| compound | case | method | remark | Sb 3d5/2 binding energy (referenced to the vacuum level of the adsorbate-free surface, calibrated to one measured line) [eV] |
|---|---|---|---|---|
| SiO₂(101) (α-cristobalite, single SiOH: 4.9 nm⁻²) | Sb atom (in C4H9O2Sb; bonded to 2 O, and to O of the surface) of the adsorbed product of the step O-Sb(OEt)2* + H → O-Sb(OEt)(OCHMe)* + H2 (earlier: Sb(OEt)3 binds at O-H and loses OEt as EtOH), coverage 0.61 per nm² | PBEsol ΔSCF on r2SCAN+rVV10 geometries | its lab check passed, but had no case like this; its calibration, in a metal, may not carry over; the product may have lower forms; less sure, as electrons probably drifted into a level that the hole pulls down | 535.97 |
| (0001)-oriented α-Al₂O₃ with its surface hydroxylated to 15.3 bridging OH per nm² | Sb atom (in C4H10O2Sb; bonded to 2 O, and to O of the surface) of the adsorbed product of the step O-H* + Sb(OEt)3 → O-Sb(OEt)2* + EtOH, coverage 0.73 per nm² | HSE06 ΔSCF on r2SCAN+rVV10 geometries | its lab check passed, but had no case like this; its calibration, in a metal, may not carry over; the product may have lower forms; less sure, as electrons probably drifted into a level that the hole pulls down | 534.41 |